Q: What does rVV10 give for ordered W0.5Mo0.5O3 (Pm)?
A: The shortest Mo nearest-neighbour distance is 1.686 Å and the distance from molybdenum to the furthest atom in its first coordination sphere is 2.133 Å.

Q: What does GGA-PBE give for TaMo2Cu2Al6 (Cm)?
A: The shortest Mo nearest-neighbour distance is 2.624 Å and the distance from molybdenum to the furthest atom in its first coordination sphere is 2.947 Å.

Q: What does r²SCAN give for MoW3VC4N (Cm)?
A: The shortest Mo nearest-neighbour distance is 2.167 Å and the distance from molybdenum to the furthest atom in its first coordination sphere is 2.210 Å.

Q: What does GGA-PBE give for Mo2Ta2HfC5 (C2/m)?
A: The shortest Mo nearest-neighbour distance is 2.152 Å and the distance from molybdenum to the furthest atom in its first coordination sphere is 2.344 Å.

Task: estimate the GGA-PBEsol result for Mo5W (P2/m).
Answer: shortest Mo nearest-neighbour distance 2.707 Å and distance from molybdenum to the furthest atom in its first coordination sphere 2.720 Å

Task: estimate the GGA-PBE result for HfMo3N4 (P2/m).
Answer: shortest Mo nearest-neighbour distance 2.175 Å and distance from molybdenum to the furthest atom in its first coordination sphere 2.220 Å

Q: What does GGA-PBEsol give for Bi4CrMo (C2)?
A: The shortest Mo nearest-neighbour distance is 2.776 Å and the distance from molybdenum to the furthest atom in its first coordination sphere is 2.811 Å.